Computed values

Crystal	Space group	Theory	Heat of formation [eV per atom]
AlTa2C	R3m	HSE06	-0.65
TiGeSi	Imm2	LDA	-0.41